wet-etch step in which water, with the help of H$_3$PO$_4$(aq), cleaves the B-O bond of B(OH)F-OSi(OH)$_3$ (model cluster for borosilicate glass), 3 additional explicit water molecules, 1 M etchant, associative mechanism, second alternative to the lowest pathway found by ωB97M-V/C-PCM//B3LYP-D4 (remark: this method missed its lab check) => ΔG‡ at 25 °C (maximum rise in G from the reactants or any prior minimum) 66.8 kJ mol⁻¹
the aqueous cleavage of the Zn-O bond of Zn(OH)(H2O)2-OZn(OH)(H2O)2 (a cluster model of an oxide of In, Ga, Zn or Sn, such as IGZO or ITO) by HF, 3 further explicit waters, etchant at 1 mol/L, an alternative to the lowest path found, a path on which the metal first binds the new group by ωB97M-V/C-PCM//B3LYP-D4 (remark: this method missed its lab check; the metal has fewer neighbors than in many solids, so may react far more easily than its film; the metal may hold too few waters; ωB97M-V's barriers on metals are below measured ones; forms with a further bridge, which can be much lower, were left out) => ΔG‡ at 25 °C (maximum rise in G from the reactants or any prior minimum) 32.4 kJ mol⁻¹
hydrolysis of the Si–N bond in the silicon nitride cluster model SiF$_3$-NHSiH$_3$ by water in aqueous solution, associative mechanism in pure water, 6 extra explicit H2O, alternative to the lowest-energy path found by PBE0-D3(BJ)/SMD//B3LYP-D4 (remark: this method missed its lab check; rough, as a constrained structure stands in for a saddle; ωB97M-V's Si-N barriers are far below those from measured etch rates) => ΔG‡ at 25 °C (maximum rise in G from the reactants or any prior minimum) 27.3 kJ mol⁻¹
aqueous-phase scission of the zirconium–oxygen bond in ZrF$_3$-OZr(OH)$_3$ (a molecular model for ZrO$_2$) by H$_3$PO$_4$, with 3 more explicit water molecules and 1 mol dm⁻³ etchant, entering group attaches to the metal first, not the most favourable route found by LC-ωPBE-D3(BJ)/SMD//B3LYP-D4 (remark: this method missed its lab check; the metal has fewer neighbors than in many solids, so may react far more easily than its film; the metal may hold too few waters; ωB97M-V's barriers on metals are below measured ones; forms with a further bridge, which can be much lower, were left out) => ΔG‡ at 25 °C (maximum rise in G from the reactants or any prior minimum) 45.0 kJ mol⁻¹
Si–Si oxidation by HO$_2$⁻(aq) in silicon modeled as the SiF$_3$-SiH$_2$OH cluster, alternative path (not the lowest found) via multi-step oxidation, 3 extra explicit waters, 1 M etchant by ωB97M-V/C-PCM//B3LYP-D4 (remark: this method missed its lab check) => ΔG‡ at 25 °C (maximum rise in G from the reactants or any prior minimum) 74.5 kJ mol⁻¹
In-O bond breaking in In(OH)$_2$(H$_2$O)-OSn(OH)$_3$ by aqueous HF$_2$⁻, as a cluster model of an oxide of In, Ga, Zn or Sn (IGZO, ITO and the like), with 3 more explicit water molecules and 1 mol dm⁻³ etchant, entering group attaches to the metal first, not the most favourable route found by r²SCAN-D4/SMD//B3LYP-D4 (remark: this method missed its lab check; the metal has fewer neighbors than in many solids, so may react far more easily than its film; the metal may hold too few waters; ωB97M-V's barriers on metals are below measured ones; forms with a further bridge, which can be much lower, were left out) => ΔG‡ at 25 °C (maximum rise in G from the reactants or any prior minimum) 53.9 kJ mol⁻¹
Si–O bond-breaking reaction of HF with the titanium silicate cluster SiF$_3$-OTi(OH)$_3$ in water, associative attack at 1 molar etchant, with 3 more water molecules included explicitly by r²SCAN-D4/SMD//B3LYP-D4 (remark: this method missed its lab check; the metal has fewer neighbors than in many solids, so may react far more easily than its film; the metal may hold too few waters; forms with a further bridge, which can be much lower, were left out) => ΔG‡ at 25 °C (maximum rise in G from the reactants or any prior minimum) 42.6 kJ mol⁻¹, log10 k (Eyring, per bond, k in s⁻¹, 25 °C, 1 M etchant) 5.3
cleavage of the Ge–H bond in the SiGe cluster model Ge(GeH$_3$)(SiH$_3$)$_2$-H by aqueous F⁻, adduct-free direct pathway, 1 M etchant, 3 added explicit waters by ωB97M-V/C-PCM//B3LYP-D4 (remark: this method missed its lab check; ωB97M-V's barriers for Ge and SiGe are far above those from measured etch rates) => ΔG‡ at 25 °C (maximum rise in G from the reactants or any prior minimum) 195.4 kJ mol⁻¹, log10 k (Eyring, per bond, k in s⁻¹, 25 °C, 1 M etchant) -21.4